{"compound": "Au5Ag4Zn4", "space_group": "I4/m, No. 87", "system": "(1 1 0) surface plane, t_film = 21.3 Å", "method": "SG4", "mean density of states in a window of roughly ±0.2 eV centred on EF [states/eV per atom]": 0.290}
{"compound": "NiCu3", "space_group": "P-6m2, No. 187", "system": "(11-20) surface plane, t_film = 6.2 Å", "method": "PBEsol", "mean density of states in a window of roughly ±0.2 eV centred on EF [states/eV per atom]": 0.674, "spin polarization near EF [%]": -25.47, "max. atomic spin moment ms [Bohr magnetons]": 0.355}
{"compound": "Nb7Ru", "space_group": "I4/mmm, No. 139", "method": "r2SCAN", "mean density of states in a window of roughly ±0.2 eV centred on EF [states/eV per atom]": 0.799}
{"compound": "SrMg5In6", "system": "slab model of the (010) surface, ~7 Å slab cut parallel to {110} of the tetragonal parent structure, with Al occupying the outermost In sites", "method": "r2SCAN", "remark": "doubtful", "mean density of states in a window of roughly ±0.2 eV centred on EF [states/eV per atom]": 0.524}
{"compound": "TiV2WN2", "space_group": "Imm2, No. 44", "system": "(0 1 0) surface plane, t_film = 6.3 Å", "method": "r2SCAN", "mean density of states in a window of roughly ±0.2 eV centred on EF [states/eV per atom]": 0.771}
{"compound": "Mn3B2", "space_group": "P4/mbm, No. 127", "method": "HISS", "mean density of states in a window of roughly ±0.2 eV centred on EF [states/eV per atom]": 0.318, "spin polarization near EF [%]": -18.60, "max. atomic spin moment ms [Bohr magnetons]": 3.396}
{"compound": "AgCu4", "space_group": "I4/mmm", "method": "PBEsol", "mean density of states in a window of roughly ±0.2 eV centred on EF [states/eV per atom]": 0.294}
{"compound": "Rh2CoAl", "space_group": "Fm-3m", "system": "(110) surface, 8.3 Å film", "method": "LDA", "mean density of states in a window of roughly ±0.2 eV centred on EF [states/eV per atom]": 1.390, "max. atomic spin moment ms [Bohr magnetons]": 1.957}
{"compound": "Mg4Rh2PtAu", "space_group": "R-3m", "method": "r2SCAN", "mean density of states in a window of roughly ±0.2 eV centred on EF [states/eV per atom]": 0.157}
{"compound": "BaAgBi", "space_group": "P-6m2", "method": "LDA", "mean density of states in a window of roughly ±0.2 eV centred on EF [states/eV per atom]": 0.166, "Fermi velocity averaged over the Fermi surface [10⁵ m/s]": 2.933}
{"compound": "L10 VRh", "system": "(1 1 0) surface plane, t_film = 3.8 Å", "method": "BEEF-vdW", "mean density of states in a window of roughly ±0.2 eV centred on EF [states/eV per atom]": 1.448}
{"compound": "Ta2Cr", "space_group": "I4/mmm, No. 139", "method": "OFR2", "mean density of states in a window of roughly ±0.2 eV centred on EF [states/eV per atom]": 1.170, "Fermi velocity averaged over the Fermi surface [10⁵ m/s]": 3.661}